First-principles data

amorphous-phase InGaZnO₄, O atom (bonded to 2 In, 1 Ga and 1 Zn; 3.60 Å from the defect) at interstitial H (charge -1; as a hydroxyl; nearest metals Zn at 2.2 Å, Ga at 2.2 Å, Ga at 2.6 Å, Zn at 2.8 Å and In at 3.1 Å)
functional: DFT (r2SCAN)
remark: such values missed their lab check; a learned potential made the glass; metals trap two of the electrons, and in HSE06 such forms are almost never as stable as charge +1; includes a lasting rearrangement of the glass
quadrupole coupling C_Q of ¹⁷O: 3.19 MHz
field-gradient asymmetry η: 0.31